## CuGePSe (space group R3m)
DFT (r2SCAN) results
states at the Fermi level: 0.12 per eV per atom

## Na4Ag (space group I41/a)
DFT (r2SCAN) results
states at the Fermi level: 0.37 per eV per atom